First-principles data

orthorhombic MnO₇SbY₂ in #74 was studied in r2SCAN+U and HSE06, where its static dielectric constant equals 18.0.
cubic HfPtSn in #216 was studied in DFT-r2SCAN, where its static dielectric constant equals 18.7.
Within r2SCAN and r2SCAN+rVV10, tetragonal Ba₂HfS₂Se₂ in #139 is found to have a static dielectric constant of 25.4.
Within r2SCAN+U and HSE06, rhombohedral La₃MoO₆ in #148 is found to have a static dielectric constant of 15.0.
Within DFT-r2SCAN, hexagonal NaNbSe₂ in #194 is found to have a static dielectric constant of 13.3.
Experiment gives I3Sb (R-3) a static permittivity of 9.1 (293 K, at 375 MHz). trigonal I₃Sb was studied in r2SCAN and r2SCAN+rVV10, where its static dielectric constant equals 16.7.
cubic Ba₂CeO₆Pt in #225 was studied in DFT-r2SCAN, where its static dielectric constant equals 20.9.
tetragonal Ge₄Mn₂O₁₂Zr in #125 was studied in r2SCAN+U and HSE06, where its static dielectric constant equals 11.9.